Calculated properties

Q: What does r²SCAN+rVV10 give for triclinic C$_{4}$H$_{6}$ClLiO$_{6}$ (P$\bar{1}$)?
A: The shear modulus is 6.7 GPa, the Young's modulus is 17.7 GPa, the Poisson ratio is 0.31, the density is 1.81 g/cm³, the hydrostatic bulk modulus is 15.4 GPa and the universal anisotropy index is 2.8.